Calculated properties

r2SCAN meta-GGA gives LaPd2In (#194) a density of states N(E) averaged over approximately E_F ± 0.4 eV of 0.502 states/eV per atom. DFT (PBEsol) predicts that a (100)-oriented Ta2CN surface (#44) (6.0 Å thick) has a surface energy of 3.17 J/m^2.